First-principles data

Q: What does r2SCAN ΔSCF on r2SCAN+rVV10 geometries give for an N atom (bonded to 2 H and C, and to Ti of the surface) of intact adsorbed MeNH2 on clean C54-TiSi₂(001) slab (coverage 0.64 per nm²) (remark: not checked against measurements; the thin slab distorts; the surface is metastable, as it has a lower form)?
A: The core-level N 1s binding-energy shift (relative to N bonded to 2 H and C in gaseous MeNH2, after adding the adsorbate-free surface's work function) is -0.67 eV, the initial-state part of the N 1s shift (relative to N bonded to 2 H and C in gaseous MeNH2, after adding the adsorbate-free surface's work function) is 2.16 eV and the final-state (screening) part of the N 1s shift (relative to N bonded to 2 H and C in gaseous MeNH2, after adding the adsorbate-free surface's work function) is -2.83 eV.

Task: estimate the HSE06 ΔSCF result for an N atom (bonded to 2 Si at 1.68 to 1.72 Å and 1 Ga at 1.91 Å; 2.7 Å from the defect's centre; 1.1 Å into the amorphous Si3N4 from the interface at the Ga face (0001) of GaN) at an N dangling bond (backed by two Si and one Ga) (charge -1; 1.2 Å into the amorphous Si3N4 from the interface at the Ga face (0001) of GaN) in a stack of Si₃N₄ on polar GaN surfaces (remark: atoms' shifts narrowly missed their lab check; one small model of the interface).
Answer: N 1s binding energy shift with respect to the same atom without the defect -0.76 eV

Q: What does PBEsol ΔSCF on r2SCAN+rVV10 geometries give for an N atom (in C7H11NTi; bonded to 2 C and Ti) of the adsorbed product of the step O-H* + O-Ti(C5H5)(NMe2)2* → (O)2Ti(C5H5)(NMe2)* + HNMe2 (earlier: TiCp(NMe2)3 binds at O-H and loses NMe2 as HNMe2) on hydroxylated anatase TiO₂ (001) facet with 4.7 singly coordinated OH groups per nm² (coverage 0.78 per nm²) (remark: not checked against measurements; the real surface's full reconstruction is left out; the product may have lower forms)?
A: The core-level N 1s binding-energy shift (relative to N bonded to 2 C and Ti in gaseous TiCp(NMe2)3) is 0.11 eV.

Task: estimate the r2SCAN ΔSCF result for the Be-O pair (Be_B–O_N) in cubic BN (charge 0, atom: N with 3 B at 1.52 to 1.54 Å and 1 Be at 1.63 Å, 1.6 Å from the defect) (remark: such values missed their lab check).
Answer: N 1s binding energy shift with respect to the pristine bulk -0.92 eV, initial-state term of ΔE_B(N 1s) (defective minus perfect crystal) -1.07 eV and ΔE_B(N 1s) due to final-state effects (vs. the pristine host) 0.15 eV

Task: estimate the RPBE ΔSCF on r2SCAN+rVV10 geometries result for an N atom (bonded to H, and to 3 Mo of the surface) of intact adsorbed NH on uncovered (110) face of molybdenum (coverage 0.89 per nm²) (remark: not checked against measurements).
Answer: XPS chemical shift of N 1s vs. N bonded to 3 H in NH₃(g) (adsorbate-free surface work function added) -3.75 eV

Task: estimate the RPBE ΔSCF on r2SCAN+rVV10 geometries result for an N atom (bonded to 2 N, and to Co of the surface) of intact adsorbed benzotriazole on uncovered (0001) face of cobalt (coverage 1.19 per nm²) (remark: not checked against measurements).
Answer: core-level N 1s binding-energy shift (relative to N bonded to 2 N in gaseous benzotriazole, after adding the adsorbate-free surface's work function) -1.78 eV

Q: What does PBEsol ΔSCF on r2SCAN+rVV10 geometries give for an N atom (in a molecule with no bond to the surface; bonded to N and C) of intact adsorbed benzotriazole on α-cristobalite SiO₂(101) with OSiMe3 and OH coverages of 2.4 and 2.4 nm⁻² (coverage 0.61 per nm²) (remark: not checked against measurements; one of several forms of this termination)?
A: The core-level N 1s binding-energy shift (relative to N bonded to N and C in gaseous benzotriazole) is -0.68 eV.

Q: What does PBEsol ΔSCF on r2SCAN+rVV10 geometries give for an N atom (in C6H18N3Ti; bonded to 2 C and Ti) of reacted Ti(NMe2)4 (split into C6H18N3Ti (on N and Si) and C2H6N (on Si)) on clean β-Si₃N₄(0001) surface (coverage 0.67 per nm²) (remark: not checked against measurements; the surface is metastable, as it has a lower form; other products may be lower)?
A: The N 1s core-level shift (CLS) referenced to N bonded to 2 C and Ti in a free Ti(NMe2)4 molecule is 0.57 eV.

Q: What does r2SCAN ΔSCF on r2SCAN+rVV10 geometries give for an N atom (in H3N2; bonded to 2 H and N, and to In of the surface) of the adsorbed product of the step N2H4 → NHNH2* + H* (N2H4 dissociates at a bond to H) on clean (110) surface of InP (coverage 0.68 per nm²) (remark: not checked against measurements; the product may have lower forms)?
A: The N 1s binding energy shift relative to N bonded to 2 H and N in gas-phase N₂H₄ is -1.05 eV, the N 1s BE shift due to initial-state effects (ref. N bound to 2 H and N in N₂H₄ vapour) is 1.99 eV and the ΔBE_final-state(N 1s) vs. N bonded to 2 H and N in N₂H₄(g) is -3.04 eV.

Task: estimate the LAK ΔSCF on r2SCAN geometries result for an N atom (bonded to 4 Ta at 2.03 to 2.38 Å and 1 La at 2.51 Å; bonded to the added La; in the electrode's outer plane) at La on Ta's site (0.8 Å outside the electrode's outer plane) in a stack of amorphous Al2O3 between TaN(001) electrodes with 4.8 more O per nm² (remark: atoms' shifts narrowly missed their lab check; one small model of the interface; the stack has a lower, rebuilt form; includes a wider rearrangement of the stack; atoms move off their sites).
Answer: N 1s binding energy shift with respect to the same atom without the defect -0.91 eV

Q: What does r2SCAN ΔSCF on HSE06 geometries give for an N atom (bonded to 3 Si at 1.66 to 1.85 Å; 1.7 Å from the defect's centre; 3.6 Å into the amorphous Si3N4 from the interface at the N face (000-1) of Al0.25Ga0.75N) at a Si dangling bond (backed by three N) (charge +1; 4.9 Å into the amorphous Si3N4 from the interface at the N face (000-1) of Al0.25Ga0.75N) in a stack of Si₃N₄ on polar Al₀.₂₅Ga₀.₇₅N surfaces (remark: atoms' shifts narrowly missed their lab check; one small model of the interface; includes this model's interface dipole)?
A: The N 1s BE shift (reference: mean line position inside defect-free Al₀.₂₅Ga₀.₇₅N) is 1.23 eV.

Q: What does HSE06 ΔSCF on r2SCAN+rVV10 geometries give for an N atom (bonded to 2 C and Sn, and to Mg of the surface; one of 3 alike) of intact adsorbed Sn(NMe2)4 on clean (100) surface of MgO (coverage 0.71 per nm²) (remark: not checked against measurements)?
A: The nitrogen 1s binding energy minus that of nitrogen bonded to 2 carbon atoms and one tin atom in gaseous Sn(NMe2)4 is -0.62 eV.

Task: estimate the HSE06 ΔSCF result for an N atom (bonded to 3 Ga at 1.84 to 1.87 Å; 2.0 Å from the defect's centre; 4.2 Å into the GaN from the interface at the Ga face (0001) of GaN) at a Ga vacancy (charge +2; spin moment 1 μB; 3.4 Å into the GaN from the interface at the Ga face (0001) of GaN) in a stack of Al₂O₃/GaN(0001) stack (remark: atoms' shifts narrowly missed their lab check; one small model of the interface; the glass has partly ordered; the mean of any spin-split line; includes a wider rearrangement of the stack; atoms move off their sites; not converged with the cell's size).
Answer: N 1s BE shift (reference: mean line position inside defect-free GaN) -1.32 eV

Task: estimate the r2SCAN ΔSCF on r2SCAN+rVV10 geometries result for an N atom (in C6H18N3Sn; bonded to 2 C and Sn, and to Si of the surface) of reacted Sn(NMe2)4 (split into C6H18N3Sn (on Ge and Si) and C2H6N (on Si)) on Si₀.₅Ge₀.₅(100)-p(2×2) (clean, asymmetric-dimer model) (coverage 0.82 per nm²) (remark: not checked against measurements; one random arrangement of the alloy; other products may be lower).
Answer: nitrogen 1s binding energy minus that of nitrogen bonded to 2 carbon atoms and one tin atom in gaseous Sn(NMe2)4 0.90 eV, N 1s core-electron binding-energy shift excluding final-state relaxation, relative to N coordinated by 2 C and Sn in gas-phase Sn(NMe₂)₄ 2.85 eV and ΔE_FS(N 1s) relative to N bonded to 2 C and Sn in gaseous Sn(NMe2)4 -1.95 eV

Task: estimate the PBEsol ΔSCF on r2SCAN+rVV10 geometries result for an N atom (bonded to 2 H and N, and to Hf of the surface; donating an H bond to O) of intact adsorbed N2H4 on hydroxyl-covered monoclinic HfO₂(001) with a bridging OH density of 7.6 × 10¹⁴ cm⁻² (coverage 0.95 per nm²) (remark: not checked against measurements).
Answer: N 1s binding energy shift relative to N bonded to 2 H and N in gas-phase N₂H₄ -0.29 eV

Q: What does r2SCAN ΔSCF give for the N-Y pair (N_O–Y_La) in hexagonal La₂O₃ (space group P3̄m1) (charge -1, on the O site with 6 La at 2.73 Å, atom: N with 1 Y at 2.60 Å, 5 La at 2.64 to 2.79 Å and 6 O at 3.10 to 3.23 Å, part of the defect) (remark: such values missed their lab check)?
A: The N 1s core-level shift with respect to N_O in the -1 charge state is -0.14 eV, the N 1s BE shift due to initial-state effects, relative to the N-on-O defect at q = -1 is 0.04 eV and the N 1s XPS shift due to final-state effects (referenced to nitrogen substituting for oxygen in the -1 charge state) is -0.18 eV.

Q: What does r2SCAN ΔSCF on r2SCAN+rVV10 geometries give for an N atom (bonded to 2 C and Hf, and to Cu of the surface; one of 2 alike) of intact adsorbed Hf(NEtMe)4 on uncovered (111) face of copper (coverage 0.67 per nm²) (remark: not checked against measurements)?
A: The core-level N 1s binding-energy shift (relative to N bonded to 2 C and Hf in gaseous Hf(NEtMe)4, after adding the adsorbate-free surface's work function) is 0.20 eV, the initial-state part of the N 1s shift (relative to N bonded to 2 C and Hf in gaseous Hf(NEtMe)4, after adding the adsorbate-free surface's work function) is 2.33 eV and the final-state (screening) part of the N 1s shift (relative to N bonded to 2 C and Hf in gaseous Hf(NEtMe)4, after adding the adsorbate-free surface's work function) is -2.13 eV.

Task: estimate the r2SCAN ΔSCF on r2SCAN+rVV10 geometries result for an N atom (in C6H18N3Ti; bonded to 2 C and Ti) of the adsorbed product of the step O-H* + Ti(NMe2)4 → O-Ti(NMe2)3* + HNMe2 on hydroxylated monoclinic ZrO2(-111), with 4.5 bridging OH per nm² (coverage 0.75 per nm²) (remark: not checked against measurements; the product may have lower forms).
Answer: N 1s core-level shift (CLS) referenced to N bonded to 2 C and Ti in a free Ti(NMe2)4 molecule -0.60 eV, initial-state part of the N 1s shift (relative to N bonded to 2 C and Ti in gaseous Ti(NMe2)4) 0.40 eV and final-state (screening) part of the N 1s shift (relative to N bonded to 2 C and Ti in gaseous Ti(NMe2)4) -1.00 eV

Task: estimate the PBEsol ΔSCF on HSE06 geometries result for an N atom (bonded to 1 Si at 1.78 Å and 3 Ga at 1.88 to 1.96 Å; 1.9 Å from the defect's centre; 0.9 Å into the GaN from the interface) at a Ga dangling bond (backed by three N) (charge +1; 1.0 Å into the GaN from the interface) in a stack of SiO2 on GaN(1-100) (remark: atoms' shifts narrowly missed their lab check; one small model of the interface).
Answer: N 1s BE shift (reference: mean line position inside defect-free GaN) 0.98 eV, initial-state N 1s CLS vs. the mean line of the defect-free GaN interior 0.62 eV and contribution of final-state effects to the nitrogen 1s XPS peak shift from the mean position inside the GaN without the defect 0.36 eV

Q: What does r2SCAN ΔSCF on r2SCAN+rVV10 geometries give for an N atom (bonded to 2 H and C, and to Ga of the surface) of intact adsorbed aniline on bare In0.5Ga0.5As(110) (coverage 0.69 per nm²) (remark: not checked against measurements; the alloy is an ordered stand-in)?
A: The N 1s core-level shift with respect to N bound to 2 H and C in gaseous aniline is 0.01 eV, the initial-state part of the N 1s shift (relative to N bonded to 2 H and C in gaseous aniline) is 2.23 eV and the final-state (screening) part of the N 1s shift (relative to N bonded to 2 H and C in gaseous aniline) is -2.22 eV.

Task: estimate the PBEsol ΔSCF on r2SCAN geometries result for Ti on Si's site next to interstitial N in 4H-SiC (space group P63mc) (4H polytype, charge -1, on the Si site with 4 C at 1.88 to 1.89 Å and the C site with 4 Si at 1.88 to 1.90 Å, atom: N with 1 C at 1.38 Å, 1 Si at 1.63 Å and 1 Ti at 1.83 Å, part of the defect) (remark: such values missed their lab check).
Answer: N 1s core-level shift with respect to N_C in the +1 charge state -2.99 eV

Task: estimate the PBEsol ΔSCF on r2SCAN+rVV10 geometries result for an N atom (in C6H14N; bonded to 2 C, and to Ti of the surface) of the adsorbed product of the step SiH3(NiPr2) → SiH3* + NiPr2* on bare TiN(100) (coverage 0.86 per nm²) (remark: not checked against measurements; the product may have lower forms).
Answer: vacuum-referenced N 1s BE shift (adsorbate-free substrate's work function added) from the gas-phase SiH₃(NiPr₂) value for N with bonds to 2 C and Si -3.17 eV

Task: estimate the HSE06 ΔSCF on r2SCAN geometries result for the Cd-Si pair (Cd_Ga–Si_Ga) in GaN (charge 0, atom: N with 1 Si at 1.73 Å, 2 Ga at 1.95 to 1.96 Å and 1 Cd at 2.23 Å, 1.7 Å from the defect) (remark: such values missed their lab check).
Answer: N 1s binding energy shift with respect to the pristine bulk -0.07 eV